Computed values

formula; symmetry; case; experimental value; method; remark; result
H2CdO2; P3m1; -; H2CdO2 (phase not stated): density = 4.79 g/cm³ (288 K, listed as trigonal or amorphous); PBE+D3(BJ); -; "crystal density 4.575 g/cm^3; mean nearest-neighbour (NN) spacing 1.227 angstrom; a 3.816 angstrom; unit-cell edge length c 4.214 angstrom; minimum pair distance r_min around Cd sites 2.209 angstrom"
ordered WReS1.5Te2.5; Pm; -; -; rev-vdW-DF2; -; "crystal density 9.008 g/cm^3; mean nearest-neighbour (NN) spacing 2.582 angstrom; a 5.975 angstrom; b 3.328 angstrom; unit-cell edge length c 13.67 angstrom; conventional unit cell angle β 91.72 deg"
Hf3SnO8; P-1; -; -; r2SCAN; -; "crystal density 7.836 g/cm^3; mean nearest-neighbour (NN) spacing 2.044 angstrom; a 5.623 angstrom; b 8.182 angstrom; unit-cell edge length c 8.183 angstrom"
VNa2F6; C2/m; -; -; PBE; -; "crystal density 2.701 g/cm^3; mean nearest-neighbour (NN) spacing 1.948 angstrom; a 10.85 angstrom; b 5.295 angstrom; unit-cell edge length c 4.801 angstrom; conventional unit cell angle β 109.9 deg"
ReNbS2Se2; Cm; -; -; PBE+D3(BJ); -; "crystal density 7.398 g/cm^3; mean nearest-neighbour (NN) spacing 2.444 angstrom; a 12.51 angstrom; b 3.241 angstrom; unit-cell edge length c 5.616 angstrom; conventional unit cell angle β 98.75 deg"
ScIn2P2Bi; P-6m2; -; -; PBE+D3(BJ); -; "crystal density 5.123 g/cm^3; mean nearest-neighbour (NN) spacing 2.711 angstrom; a 4.656 angstrom; unit-cell edge length c 9.418 angstrom; mean distance between the bismuth site and the 5 closest atoms 2.887 angstrom"
MnMg; Pm-3m; -; -; PBEsol; not the ground state; "crystal density 4.016 g/cm^3; mean nearest-neighbour (NN) spacing 2.771 angstrom; a 3.200 angstrom; mean distance between the manganese site and the 8 closest atoms 2.771 angstrom"
double perovskite Ba2ScNbO6; Fm-3m; -0.8% biaxial strain in the (001) plane; -; PBEsol; -; "crystal density 6.216 g/cm^3; mean nearest-neighbour (NN) spacing 2.173 angstrom; min. Sc–1NN distance 2.082 angstrom; maximum first-shell bond length around scandium 2.118 angstrom; strain perpendicular to the (001) plane 0.488 %"
1T-VSe2; -; -; a = 3.356, c = 6.15 Å (C6); rVV10; -; "crystal density 5.557 g/cm^3; mean nearest-neighbour (NN) spacing 2.520 angstrom; a 3.415 angstrom; unit-cell edge length c 6.179 angstrom; mean distance between the vanadium site and the 6 closest atoms 2.520 angstrom"
Cu3Ru5; Im-3m; -; -; PBEsol; -; "crystal density 11.21 g/cm^3; mean nearest-neighbour (NN) spacing 2.558 angstrom; a 5.909 angstrom; mean distance between the copper site and the 8 closest atoms 2.558 angstrom"
SrPbZr2O6; P4/mmm; -; -; PBE; -; "crystal density 6.514 g/cm^3; mean nearest-neighbour (NN) spacing 2.258 angstrom; a 4.180 angstrom; unit-cell edge length c 8.365 angstrom; mean distance between the zirconium site and the 6 closest atoms 2.091 angstrom"
Al2GaAs3; Cc; -; -; PBEsol; -; "crystal density 4.220 g/cm^3; mean nearest-neighbour (NN) spacing 2.456 angstrom; a 6.951 angstrom; b 12.04 angstrom; unit-cell edge length c 6.951 angstrom; conventional unit cell angle β 109.5 deg"
half-Heusler BiCuMg; -; -; a = 6.256 Å (cubic fluorite-like); PBEsol; -; "crystal density 7.748 g/cm^3; mean nearest-neighbour (NN) spacing 2.744 angstrom; a 6.337 angstrom; mean distance between the bismuth site and the 4 closest atoms 2.744 angstrom"
GeSe2; P-3m1; -; GeSe2 (amorphous): density = 4.16 g/cm³ (293 K); PBE+D3(BJ); -; "crystal density 5.734 g/cm^3; mean nearest-neighbour (NN) spacing 2.574 angstrom; a 3.602 angstrom; unit-cell edge length c 5.942 angstrom; mean distance between the germanium site and the 6 closest atoms 2.574 angstrom"
PtTiSe2Te2; Pm; -; -; PBE+D3(BJ); -; "crystal density 7.985 g/cm^3; mean nearest-neighbour (NN) spacing 2.579 angstrom; a 5.948 angstrom; b 3.731 angstrom; unit-cell edge length c 6.148 angstrom; conventional unit cell angle β 90.60 deg"
Nb4CP3; P3m1; -; -; r2SCAN; -; "crystal density 6.635 g/cm^3; mean nearest-neighbour (NN) spacing 2.441 angstrom; a 3.323 angstrom; unit-cell edge length c 24.94 angstrom; mean distance between the phosphorus site and the 6 closest atoms 2.533 angstrom"
LaCuPb; P63/mmc; -; -; PBE; -; "crystal density 8.672 g/cm^3; mean nearest-neighbour (NN) spacing 2.941 angstrom; a 4.697 angstrom; unit-cell edge length c 8.212 angstrom; mean distance between the lanthanum site and the 12 closest atoms 3.401 angstrom"
body-centered cubic V; -; -; density = 6110 kg/m³ (bcc, 292 K), a = 3.027 Å (bcc, 293 K); PBEsol; -; "crystal density 6.481 g/cm^3; mean nearest-neighbour (NN) spacing 2.569 angstrom; a 2.966 angstrom; mean distance between the vanadium site and the 8 closest atoms 2.569 angstrom"
MgCd3S2Se2; Amm2; -; -; PBEsol; -; "crystal density 4.676 g/cm^3; mean nearest-neighbour (NN) spacing 2.525 angstrom; a 4.195 angstrom; b 8.367 angstrom; unit-cell edge length c 11.81 angstrom; mean distance between the cadmium site and the 4 closest atoms 2.579 angstrom"
Mg5Pb; R32; -; -; PBEsol; -; "crystal density 3.905 g/cm^3; mean nearest-neighbour (NN) spacing 3.185 angstrom; a 5.570 angstrom; unit-cell edge length c 15.61 angstrom; mean distance between the lead site and the 12 closest atoms 3.209 angstrom"
Al4LuNa; Pm; -; -; PBEsol; -; "crystal density 4.223 g/cm^3; mean nearest-neighbour (NN) spacing 2.849 angstrom; a 4.840 angstrom; b 3.326 angstrom; unit-cell edge length c 7.846 angstrom; conventional unit cell angle β 107.8 deg"
ordered In0.5GaAl0.5Se3; R3; -; -; PBEsol; -; "crystal density 5.700 g/cm^3; mean nearest-neighbour (NN) spacing 2.543 angstrom; a 6.567 angstrom; unit-cell edge length c 17.67 angstrom; mean distance between the selenium site and the 4 closest atoms 2.627 angstrom"
TiCo2Mn; Fm-3m; -; -; LDA; -; "crystal density 8.015 g/cm^3; mean nearest-neighbour (NN) spacing 2.458 angstrom; a 5.676 angstrom; mean distance between the manganese site and the 8 closest atoms 2.458 angstrom"
VHf2N3; C2/m; -; -; PBEsol; -; "crystal density 11.96 g/cm^3; mean nearest-neighbour (NN) spacing 2.165 angstrom"